Relaxed structures from a DFT study of S on C's site next to vanadium (V, which isn't a vacancy) on Si's site in SiC (P63mc)

They can include metastable forms and reference structures, such as a clean host or a free molecule. Learned potentials proposed many of the starting structures, and made any amorphous part.

A periodic cell (C199SSi199V, charge +1, net moment 2 μB), relaxed in DD-r2SCAN (15.1% exact exchange):
400
Lattice="15.3472 0 0 -7.6736 13.291 0 0 0 20.0951" pbc="T T T"
Si -0.001 0 -0.001
Si 3.067 -0.001 -0.001
Si 6.138 0.001 0.003
Si 9.208 0.001 0.003
Si 12.279 -0.001 -0.001
Si -1.534 2.659 0
Si 1.533 2.659 0
Si 4.604 2.658 0.003
Si 7.673 2.659 0.004
Si 10.742 2.658 0.003
Si -3.069 5.317 0.002
Si -0.001 5.317 0.001
Si 3.068 5.317 0.002
Si 6.139 5.317 0.003
Si 9.207 5.317 0.003
Si -4.604 7.976 0
Si -1.535 7.975 0.001
Si 1.534 7.975 0.001
Si 4.603 7.976 0
Si 7.673 7.977 -0.001
Si -6.14 10.633 -0.001
Si -3.07 10.632 0
Si -0.001 10.632 0.002
Si 3.069 10.632 0
Si 6.139 10.633 0
C -0.001 0 1.881
C 3.068 0 1.879
C 6.138 0.003 1.886
C 9.208 0.003 1.886
C 12.279 0 1.879
C -1.535 2.659 1.881
C 1.533 2.659 1.881
C 4.606 2.658 1.886
C 7.673 2.659 1.886
C 10.741 2.658 1.886
C -3.069 5.317 1.883
C -0.001 5.317 1.884
C 3.068 5.317 1.883
C 6.14 5.316 1.886
C 9.206 5.316 1.886
C -4.604 7.975 1.881
C -1.535 7.975 1.884
C 1.534 7.975 1.884
C 4.603 7.975 1.881
C 7.673 7.977 1.879
C -6.14 10.633 1.881
C -3.07 10.632 1.881
C -0.001 10.632 1.883
C 3.069 10.632 1.881
C 6.139 10.633 1.881
Si -0.001 1.772 2.509
Si 3.066 1.771 2.507
Si 6.142 1.775 2.519
Si 9.204 1.775 2.519
Si 12.28 1.771 2.507
Si -1.535 4.431 2.511
Si 1.534 4.431 2.511
Si 4.602 4.432 2.511
Si 7.673 4.427 2.519
Si 10.744 4.432 2.511
Si -3.07 7.089 2.511
Si -0.001 7.089 2.512
Si 3.069 7.089 2.511
Si 6.139 7.092 2.507
Si 9.207 7.092 2.507
Si -4.605 9.748 2.509
Si -1.535 9.747 2.511
Si 1.534 9.747 2.511
Si 4.604 9.748 2.509
Si 7.673 9.748 2.509
Si -6.14 12.405 2.509
Si -3.073 12.404 2.507
Si -0.001 12.403 2.511
Si 3.072 12.404 2.507
Si 6.139 12.405 2.509
C -0.001 1.771 4.398
C 3.064 1.769 4.393
C 6.143 1.775 4.418
C 9.203 1.775 4.418
C 12.282 1.769 4.393
C -1.535 4.43 4.401
C 1.534 4.43 4.401
C 4.602 4.432 4.398
C 7.673 4.425 4.418
C 10.744 4.432 4.398
C -3.07 7.089 4.401
C -0.001 7.089 4.402
C 3.069 7.089 4.401
C 6.139 7.095 4.393
C 9.207 7.095 4.393
C -4.606 9.748 4.398
C -1.536 9.747 4.401
C 1.535 9.747 4.401
C 4.605 9.748 4.398
C 7.673 9.749 4.399
C -6.141 12.405 4.399
C -3.075 12.403 4.393
C -0.001 12.403 4.398
C 3.074 12.403 4.393
C 6.14 12.405 4.399
Si -0.001 0 5.019
Si 3.066 -0.001 5.017
Si 12.28 -0.001 5.017
Si -1.533 2.657 5.017
Si 1.532 2.657 5.017
Si 4.593 2.657 5.01
Si 10.753 2.657 5.01
Si -3.069 5.318 5.021
Si -0.001 5.317 5.021
Si 3.068 5.318 5.021
Si 6.135 5.327 5.01
Si 9.211 5.327 5.01
Si -4.605 7.978 5.017
Si -1.535 7.975 5.021
Si 1.534 7.975 5.021
Si 4.604 7.978 5.017
Si 7.673 7.978 5.017
Si -6.14 10.634 5.019
Si -3.072 10.632 5.017
Si -0.001 10.632 5.021
Si 3.071 10.632 5.017
Si 6.139 10.634 5.019
Si -1.542 13.283 5.01
Si 1.541 13.283 5.01
Si 7.673 2.659 5.063
C -0.001 -0.001 6.904
C -1.53 2.656 6.901
C 1.529 2.656 6.901
C 4.58 2.652 6.884
C 10.766 2.652 6.884
C -3.068 5.318 6.907
C -0.001 5.317 6.906
C 3.067 5.318 6.907
C 6.132 5.34 6.884
C 9.214 5.34 6.884
C -4.604 7.981 6.901
C -1.535 7.975 6.906
C 1.534 7.975 6.906
C 4.603 7.981 6.901
C 7.673 7.979 6.903
C -6.141 10.634 6.904
C -3.075 10.63 6.901
C -0.001 10.631 6.907
C 3.074 10.63 6.901
C 6.14 10.634 6.904
C -4.608 13.29 6.903
C -1.553 13.274 6.884
C 1.552 13.274 6.884
C 4.607 13.29 6.903
C 7.673 2.659 7.016
Si 7.673 0.797 7.514
Si 1.532 0.885 7.531
Si 4.6 0.884 7.524
Si 10.746 0.884 7.524
Si 13.814 0.885 7.531
Si -0.001 3.544 7.531
Si 3.054 3.544 7.531
Si 12.292 3.544 7.531
Si 6.061 3.589 7.514
Si 9.285 3.589 7.514
Si -1.534 6.204 7.533
Si 1.532 6.204 7.533
Si 4.597 6.216 7.531
Si 7.673 6.208 7.524
Si 10.749 6.216 7.531
Si -3.07 8.861 7.531
Si -0.001 8.859 7.533
Si 3.069 8.861 7.531
Si 6.138 8.864 7.531
Si 9.208 8.864 7.531
Si -4.607 11.518 7.531
Si -1.543 11.507 7.531
Si 1.542 11.507 7.531
Si 4.606 11.518 7.531
Si 7.673 11.519 7.532
C 7.673 0.682 9.356
C 1.531 0.885 9.424
C 4.602 0.886 9.421
C 10.744 0.886 9.421
C 13.815 0.885 9.424
C -0.001 3.546 9.422
C 3.033 3.544 9.424
C 12.313 3.544 9.424
C 5.961 3.647 9.356
C 9.385 3.647 9.356
C -1.532 6.205 9.425
C 1.531 6.205 9.425
C 4.586 6.235 9.424
C 7.673 6.204 9.421
C 10.76 6.235 9.424
C -3.068 8.86 9.422
C -0.001 8.857 9.425
C 3.067 8.86 9.422
C 6.138 8.864 9.424
C 9.208 8.864 9.424
C -4.607 11.517 9.424
C -1.554 11.488 9.424
C 1.553 11.488 9.424
C 4.606 11.517 9.424
C 7.673 11.519 9.425
V 7.673 2.659 9.48
Si -1.52 2.657 10.042
Si 1.518 2.657 10.042
Si 4.567 2.666 10.03
Si 10.779 2.666 10.03
Si -3.064 5.32 10.04
Si -0.001 5.317 10.043
Si 3.063 5.32 10.04
Si 6.113 5.345 10.03
Si 9.233 5.345 10.03
Si -4.598 7.989 10.042
Si -1.535 7.975 10.043
Si 1.534 7.975 10.043
Si 4.597 7.989 10.042
Si 7.673 7.98 10.04
Si -3.079 10.62 10.042
Si -0.001 10.627 10.04
Si 3.078 10.62 10.042
Si 6.141 10.635 10.044
Si 9.205 10.635 10.044
Si -4.609 13.289 10.04
Si -1.547 13.256 10.03
Si 1.546 13.256 10.03
Si 4.608 13.289 10.04
Si 7.673 13.289 10.044
S 7.673 2.659 11.785
C -0.001 0 11.931
C -1.522 2.66 11.93
C 1.521 2.66 11.93
C 4.566 2.661 11.93
C 10.78 2.661 11.93
C -3.069 5.317 11.93
C -0.001 5.318 11.93
C 3.068 5.317 11.93
C 6.118 5.348 11.93
C 9.228 5.348 11.93
C -4.597 7.986 11.93
C -1.534 7.974 11.93
C 1.533 7.974 11.93
C 4.596 7.986 11.93
C 7.673 7.981 11.931
C -6.14 10.633 11.931
C -3.075 10.621 11.93
C -0.001 10.632 11.93
C 3.074 10.621 11.93
C 6.139 10.633 11.931
C -4.61 13.289 11.931
C -1.552 13.258 11.93
C 1.551 13.258 11.93
C 4.608 13.289 11.931
Si 5.936 1.656 12.625
Si 9.41 1.656 12.625
Si -0.001 1.77 12.563
Si 3.029 1.768 12.563
Si 12.317 1.768 12.563
Si -1.531 4.433 12.56
Si 1.53 4.433 12.56
Si 4.591 4.438 12.571
Si 10.756 4.438 12.571
Si 7.673 4.664 12.625
Si -3.066 7.092 12.56
Si -0.001 7.089 12.559
Si 3.065 7.092 12.56
Si 6.122 7.125 12.563
Si 9.224 7.125 12.563
Si -4.607 9.748 12.563
Si -1.536 9.742 12.56
Si 1.535 9.742 12.56
Si 4.606 9.748 12.563
Si 7.673 9.754 12.56
Si -6.145 12.402 12.56
Si -3.093 12.373 12.563
Si -0.001 12.39 12.571
Si 3.092 12.373 12.563
Si 6.144 12.402 12.56
C -0.001 7.089 14.449
C -0.001 1.771 14.453
C 3.063 1.772 14.453
C 6.123 1.764 14.462
C 9.223 1.764 14.462
C 12.283 1.772 14.453
C -1.535 4.431 14.45
C 1.534 4.431 14.45
C 4.603 4.431 14.457
C 7.673 4.448 14.462
C 10.743 4.431 14.457
C -3.07 7.09 14.45
C 3.069 7.09 14.45
C 6.136 7.095 14.453
C 9.21 7.095 14.453
C -4.606 9.748 14.453
C -1.536 9.747 14.45
C 1.535 9.747 14.45
C 4.605 9.748 14.453
C 7.673 9.749 14.45
C -6.141 12.405 14.45
C -3.074 12.401 14.453
C -0.001 12.404 14.457
C 3.073 12.401 14.453
C 6.14 12.405 14.45
Si -0.001 0 15.075
Si -1.53 2.66 15.077
Si 1.529 2.66 15.077
Si 4.584 2.665 15.09
Si 7.673 2.659 15.063
Si 10.762 2.665 15.09
Si -3.063 5.321 15.077
Si -0.001 5.318 15.073
Si 3.062 5.321 15.077
Si 6.123 5.331 15.09
Si 9.223 5.331 15.09
Si -4.6 7.979 15.077
Si -1.534 7.974 15.073
Si 1.533 7.974 15.073
Si 4.599 7.979 15.077
Si 7.673 7.981 15.077
Si -6.14 10.634 15.075
Si -3.071 10.628 15.077
Si -0.001 10.625 15.077
Si 3.07 10.628 15.077
Si 6.139 10.634 15.075
Si -4.61 13.288 15.077
Si -1.54 13.271 15.09
Si 1.538 13.271 15.09
Si 4.609 13.288 15.077
C 7.673 2.659 16.942
C -0.001 0 16.956
C 3.068 0 16.957
C 12.278 0 16.957
C -1.535 2.659 16.958
C 1.534 2.659 16.958
C 4.601 2.659 16.962
C 10.745 2.659 16.962
C -3.069 5.317 16.958
C -0.001 5.317 16.955
C 3.068 5.317 16.958
C 6.137 5.319 16.962
C 9.209 5.319 16.962
C -4.604 7.975 16.958
C -1.535 7.975 16.955
C 1.534 7.975 16.955
C 4.603 7.975 16.958
C 7.673 7.976 16.957
C -6.14 10.633 16.956
C -3.07 10.632 16.958
C -0.001 10.632 16.958
C 3.069 10.632 16.958
C 6.139 10.633 16.956
C -1.536 13.29 16.962
C 1.535 13.29 16.962
Si 1.533 0.887 17.587
Si 4.6 0.884 17.591
Si 7.673 0.885 17.587
Si 10.746 0.884 17.591
Si 13.813 0.887 17.587
Si -0.001 3.546 17.587
Si 3.065 3.547 17.591
Si 6.137 3.545 17.587
Si 9.209 3.545 17.587
Si 12.281 3.547 17.591
Si -1.534 6.204 17.587
Si 1.533 6.204 17.587
Si 4.6 6.205 17.591
Si 7.673 6.207 17.591
Si 10.746 6.205 17.591
Si -3.069 8.86 17.587
Si -0.001 8.859 17.587
Si 3.068 8.86 17.587
Si 6.138 8.862 17.587
Si 9.209 8.862 17.587
Si -4.605 11.518 17.587
Si -1.535 11.515 17.591
Si 1.534 11.515 17.591
Si 4.604 11.518 17.587
Si 7.673 11.519 17.586
C 1.534 0.887 19.473
C 4.603 0.886 19.476
C 7.673 0.888 19.473
C 10.743 0.886 19.476
C 13.812 0.887 19.473
C -0.001 3.546 19.474
C 3.069 3.545 19.477
C 6.14 3.544 19.473
C 9.206 3.544 19.473
C 12.277 3.545 19.477
C -1.535 6.203 19.474
C 1.534 6.203 19.474
C 4.604 6.202 19.477
C 7.673 6.203 19.476
C 10.742 6.202 19.477
C -3.069 8.861 19.474
C -0.001 8.861 19.474
C 3.068 8.861 19.474
C 6.138 8.861 19.473
C 9.208 8.861 19.473
C -4.605 11.519 19.473
C -1.535 11.52 19.477
C 1.534 11.52 19.477
C 4.604 11.519 19.473
C 7.673 11.519 19.473

A periodic cell (C199SSi199V, net moment 3 μB), relaxed in DD-r2SCAN (15.1% exact exchange):
400
Lattice="15.3472 0 0 -7.6736 13.291 0 0 0 20.0951" pbc="T T T"
Si 0.001 -0.001 0.004
Si 3.069 0 0.004
Si 6.138 0 0.003
Si 9.209 0.001 0
Si 12.277 0 0.001
Si -1.536 2.659 0.003
Si 1.535 2.658 0.003
Si 4.603 2.658 0.003
Si 7.674 2.659 0.002
Si 10.743 2.659 0.002
Si -3.07 5.316 0.002
Si -0.001 5.317 0.001
Si 3.069 5.318 -0.001
Si 6.139 5.317 0
Si 9.208 5.317 0.002
Si -4.604 7.974 0.003
Si -1.535 7.974 0.001
Si 1.534 7.975 0
Si 4.604 7.975 -0.001
Si 7.673 7.974 0.001
Si -6.139 10.634 0.004
Si -3.069 10.634 0.003
Si 0.001 10.632 -0.001
Si 3.069 10.633 -0.001
Si 6.137 10.632 0
C 0.002 -0.001 1.886
C 3.07 0.001 1.885
C 6.137 -0.001 1.885
C 9.209 0.001 1.88
C 12.277 0.001 1.881
C -1.535 2.659 1.883
C 1.536 2.657 1.885
C 4.603 2.658 1.885
C 7.674 2.659 1.882
C 10.743 2.659 1.883
C -3.07 5.317 1.884
C -0.001 5.317 1.881
C 3.069 5.318 1.878
C 6.14 5.317 1.88
C 9.208 5.317 1.883
C -4.604 7.974 1.883
C -1.535 7.974 1.881
C 1.534 7.975 1.881
C 4.604 7.975 1.88
C 7.674 7.974 1.881
C -6.139 10.636 1.886
C -3.07 10.635 1.885
C 0.001 10.632 1.878
C 3.069 10.633 1.88
C 6.138 10.632 1.879
Si -0.001 1.773 2.514
Si 3.069 1.768 2.522
Si 6.14 1.773 2.512
Si 9.209 1.772 2.513
Si 12.278 1.772 2.513
Si -1.535 4.431 2.513
Si 1.535 4.433 2.509
Si 4.604 4.434 2.508
Si 7.674 4.431 2.513
Si 10.743 4.431 2.514
Si -3.07 7.089 2.513
Si 0 7.089 2.511
Si 3.069 7.09 2.51
Si 6.138 7.09 2.51
Si 9.208 7.089 2.513
Si -4.604 9.746 2.514
Si -1.533 9.746 2.509
Si 1.535 9.747 2.51
Si 4.604 9.747 2.51
Si 7.672 9.747 2.509
Si -6.134 12.408 2.523
Si -3.073 12.407 2.522
Si 0.003 12.403 2.508
Si 3.07 12.405 2.51
Si 6.137 12.404 2.509
C -0.001 1.773 4.399
C 3.07 1.768 4.415
C 6.141 1.774 4.397
C 9.209 1.772 4.401
C 12.278 1.772 4.401
C -1.535 4.431 4.402
C 1.535 4.436 4.393
C 4.604 4.438 4.39
C 7.673 4.431 4.401
C 10.743 4.431 4.402
C -3.07 7.089 4.402
C 0.001 7.089 4.398
C 3.069 7.091 4.398
C 6.138 7.09 4.397
C 9.208 7.089 4.401
C -4.604 9.746 4.399
C -1.53 9.745 4.393
C 1.536 9.746 4.398
C 4.603 9.746 4.398
C 7.669 9.746 4.393
C -6.132 12.41 4.417
C -3.073 12.408 4.415
C 0.007 12.401 4.39
C 3.07 12.404 4.397
C 6.135 12.402 4.393
Si -1.534 2.658 5.025
Si 1.533 2.666 5.018
Si 4.607 2.67 5.012
Si 7.673 2.658 5.024
Si 10.743 2.658 5.024
Si -3.069 5.317 5.024
Si 0.001 5.318 5.02
Si 3.069 5.32 5.019
Si 6.138 5.32 5.019
Si 9.208 5.317 5.024
Si -4.605 7.976 5.025
Si -1.533 7.975 5.02
Si 1.535 7.975 5.021
Si 4.603 7.975 5.02
Si 7.671 7.976 5.02
Si -3.064 10.628 5.017
Si 0.002 10.632 5.019
Si 3.069 10.632 5.02
Si 6.137 10.632 5.02
Si 9.202 10.629 5.017
Si -1.524 13.288 5.012
Si 1.537 13.289 5.019
Si 4.604 13.289 5.02
Si 7.667 13.288 5.017
Si 3.074 0.003 5.077
C -1.536 2.658 6.909
C 1.529 2.678 6.886
C 4.611 2.689 6.878
C 7.675 2.659 6.908
C 10.743 2.658 6.907
C -3.07 5.317 6.907
C -0.001 5.322 6.902
C 3.069 5.321 6.903
C 6.14 5.325 6.9
C 9.208 5.317 6.907
C -4.605 7.974 6.909
C -1.531 7.971 6.902
C 1.535 7.975 6.904
C 4.602 7.975 6.904
C 7.669 7.972 6.901
C -3.055 10.619 6.886
C 0.003 10.63 6.903
C 3.069 10.631 6.904
C 6.134 10.631 6.903
C 9.189 10.619 6.884
C -1.505 13.282 6.878
C 1.542 13.288 6.9
C 4.599 13.288 6.901
C 7.652 13.282 6.885
C 3.081 0.007 7.003
Si 1.465 0.92 7.538
Si 4.69 0.936 7.515
Si 7.687 0.883 7.535
Si 10.744 0.884 7.532
Si 13.802 0.883 7.539
Si 3.069 3.545 7.526
Si 9.209 3.545 7.535
Si 12.278 3.544 7.535
Si -0.003 3.554 7.536
Si 6.143 3.558 7.535
Si -1.534 6.203 7.532
Si 1.534 6.204 7.532
Si 4.603 6.204 7.531
Si 7.672 6.205 7.532
Si 10.743 6.203 7.535
Si -3.063 8.854 7.536
Si 0.001 8.86 7.532
Si 3.069 8.861 7.532
Si 6.136 8.86 7.532
Si 9.2 8.854 7.539
Si -4.61 11.441 7.537
Si -1.534 11.518 7.526
Si 1.536 11.518 7.531
Si 4.602 11.518 7.532
Si 7.673 11.519 7.528
C 4.854 1.031 9.33
C 7.724 0.882 9.426
C 10.742 0.886 9.423
C 13.762 0.882 9.428
C 1.318 1.003 9.354
C 3.069 3.549 9.42
C 9.212 3.547 9.425
C 12.273 3.546 9.426
C -0.022 3.584 9.427
C 6.16 3.591 9.426
C -1.537 6.202 9.423
C 1.533 6.207 9.425
C 4.602 6.207 9.425
C 7.673 6.202 9.423
C 10.742 6.198 9.426
C -3.047 8.822 9.427
C 9.179 8.82 9.428
C 0.003 8.857 9.425
C 3.068 8.86 9.425
C 6.133 8.857 9.425
C -4.612 11.273 9.354
C -1.532 11.517 9.42
C 1.537 11.515 9.425
C 4.597 11.516 9.425
C 7.665 11.514 9.419
V 3.114 0.026 9.482
Si 6.176 0.014 10.021
Si 12.259 -0.001 10.041
Si 15.32 0.011 10.017
Si 1.505 2.677 10.021
Si 4.635 2.684 10.021
Si 7.676 2.66 10.036
Si 10.742 2.658 10.041
Si 13.807 2.657 10.037
Si -3.07 5.316 10.041
Si -0.009 5.33 10.041
Si 3.067 5.317 10.038
Si 6.146 5.334 10.042
Si 9.207 5.317 10.041
Si -1.527 7.96 10.041
Si 1.535 7.975 10.043
Si 4.6 7.975 10.043
Si 7.663 7.96 10.041
Si 10.739 7.971 10.037
Si -3.068 10.598 10.021
Si -0.001 10.631 10.038
Si 3.068 10.629 10.043
Si 6.135 10.631 10.037
Si 9.204 10.605 10.017
Si 1.553 13.289 10.042
S 3.07 0.001 11.775
C 6.179 0.003 11.929
C 9.223 0 11.931
C 12.263 0 11.932
C 15.308 0.001 11.928
C -1.536 2.659 11.93
C 1.516 2.69 11.93
C 4.627 2.692 11.929
C 7.675 2.659 11.929
C 10.743 2.659 11.929
C -0.008 5.328 11.931
C 3.069 5.322 11.931
C 6.146 5.329 11.931
C 9.209 5.316 11.929
C 12.276 5.316 11.93
C -4.605 7.974 11.93
C -1.529 7.962 11.931
C 1.534 7.975 11.932
C 4.602 7.975 11.932
C 7.666 7.962 11.932
C -3.052 10.601 11.93
C 0.005 10.63 11.931
C 3.068 10.632 11.932
C 6.132 10.629 11.931
C 9.189 10.599 11.928
Si -0.01 1.776 12.565
Si 6.149 1.778 12.566
Si 9.211 1.773 12.557
Si 12.274 1.773 12.557
Si 3.072 1.994 12.617
Si -1.538 4.432 12.557
Si 7.676 4.433 12.557
Si 10.743 4.43 12.556
Si 1.519 4.462 12.559
Si 4.619 4.464 12.559
Si -3.07 7.085 12.557
Si 0.001 7.09 12.562
Si 3.068 7.094 12.558
Si 6.136 7.09 12.563
Si 9.207 7.086 12.557
Si -4.606 9.736 12.565
Si -1.515 9.718 12.559
Si 1.538 9.744 12.558
Si 4.599 9.744 12.558
Si 7.653 9.718 12.558
Si -6.332 12.294 12.612
Si -2.876 12.297 12.617
Si 0.036 12.402 12.559
Si 3.069 12.402 12.563
Si 6.103 12.402 12.558
C 9.208 1.772 14.45
C -1.535 4.431 14.45
C 7.673 4.431 14.45
C 10.742 4.43 14.449
C -3.07 7.088 14.45
C -0.001 1.772 14.456
C 3.069 1.79 14.461
C 6.139 1.773 14.456
C 12.277 1.772 14.45
C 1.532 4.436 14.452
C 4.606 4.437 14.452
C 0 7.089 14.453
C 3.069 7.09 14.45
C 6.137 7.089 14.453
C 9.207 7.088 14.45
C -4.605 9.746 14.456
C -1.531 9.742 14.452
C 1.535 9.746 14.45
C 4.602 9.746 14.45
C 7.669 9.742 14.452
C -6.155 12.396 14.459
C -3.054 12.396 14.461
C 0.006 12.404 14.452
C 3.069 12.403 14.453
C 6.132 12.404 14.452
Si 3.068 0 15.058
Si 6.157 0.006 15.086
Si 9.213 0.001 15.075
Si 12.273 0.001 15.075
Si 15.329 0.005 15.085
Si 1.52 2.671 15.086
Si 4.618 2.671 15.086
Si 7.679 2.661 15.073
Si 10.743 2.659 15.071
Si 13.807 2.661 15.073
Si -0.004 5.32 15.075
Si 3.069 5.322 15.074
Si 6.142 5.32 15.075
Si 9.209 5.316 15.071
Si 12.276 5.316 15.071
Si -1.534 7.97 15.075
Si 1.535 7.975 15.073
Si 4.603 7.975 15.073
Si 7.672 7.97 15.075
Si 10.742 7.969 15.073
Si -3.066 10.614 15.086
Si 0.004 10.63 15.074
Si 3.069 10.632 15.073
Si 6.133 10.63 15.074
Si 9.203 10.615 15.085
C 3.069 0 16.94
C 6.141 0 16.961
C 9.208 0.001 16.957
C 12.277 0.001 16.957
C 15.344 0 16.961
C -1.536 2.659 16.957
C 1.533 2.66 16.961
C 4.605 2.66 16.961
C 7.674 2.659 16.957
C 10.743 2.659 16.955
C -3.07 5.316 16.955
C -0.001 5.317 16.957
C 3.069 5.317 16.956
C 6.139 5.317 16.957
C 9.208 5.316 16.955
C -4.605 7.974 16.957
C -1.536 7.974 16.957
C 1.534 7.975 16.955
C 4.603 7.975 16.956
C 7.674 7.974 16.957
C -3.069 10.631 16.961
C 0 10.633 16.956
C 3.069 10.633 16.956
C 6.138 10.633 16.956
C 9.207 10.631 16.961
Si 1.533 0.887 17.585
Si 4.605 0.887 17.585
Si 7.677 0.888 17.589
Si 10.743 0.888 17.586
Si 13.809 0.888 17.589
Si -0.004 3.546 17.59
Si 3.069 3.548 17.589
Si 6.142 3.546 17.589
Si 9.209 3.545 17.586
Si 12.276 3.545 17.586
Si -1.536 6.202 17.586
Si 1.533 6.204 17.585
Si 4.604 6.204 17.585
Si 7.675 6.202 17.586
Si 10.743 6.201 17.586
Si -3.07 8.857 17.59
Si 0 8.86 17.585
Si 3.069 8.861 17.585
Si 6.138 8.86 17.585
Si 9.208 8.857 17.589
Si -4.605 11.518 17.585
Si -1.532 11.517 17.589
Si 1.536 11.519 17.585
Si 4.603 11.519 17.585
Si 7.67 11.517 17.589
C 1.536 0.885 19.473
C 4.602 0.885 19.472
C 7.673 0.887 19.476
C 10.743 0.887 19.473
C 13.813 0.886 19.476
C 0 3.544 19.476
C 3.069 3.545 19.475
C 6.139 3.544 19.476
C 9.208 3.545 19.474
C 12.277 3.545 19.474
C -1.536 6.202 19.474
C 1.534 6.203 19.473
C 4.604 6.203 19.473
C 7.674 6.202 19.473
C 10.743 6.203 19.474
C -3.07 8.861 19.476
C -0.001 8.86 19.473
C 3.069 8.861 19.473
C 6.139 8.86 19.473
C 9.209 8.861 19.476
C -4.604 11.521 19.473
C -1.535 11.519 19.475
C 1.535 11.519 19.473
C 4.604 11.519 19.473
C 7.673 11.519 19.475
